formula	system	method	remark	Zn 2p binding energy relative to the average for zinc in the defect-free film [eV]
InGaZnO4 in the amorphous state	Zn atom (neighbours O at 1.93, 1.95, 1.97 and 2.11 Å; nearest metal Ga at 2.87 Å; 2.52 Å from the defect) at interstitial H (charge +1; as a hydroxyl; nearest metals Zn at 2.5 Å, Zn at 2.5 Å, In at 2.6 Å, In at 2.8 Å and In at 3.1 Å)	r2SCAN ΔSCF	not checked against measurements; a learned potential made the glass; includes a lasting rearrangement of the glass; without the cell's charged background, about 0.2 eV higher per unit of positive charge	0.05